| compound | space group | functional | AgInTe₂–AgAlTe₂ mixing energy (I4̄2d endmembers as reference) [meV per atom] |
|---|---|---|---|
| Ag₂AlInTe₄ | C2 | PET-OMat-S (machine-learned potential) | -0.342 |